G0W0 from r²SCAN run on rhombohedral Sc2CI2 (space group No. 166), start: r²SCAN finished: least direct gap by G0W0 from r2SCAN = 2.09 eV, excess of the least direct gap over the band gap by G0W0 from r2SCAN = 0.81 eV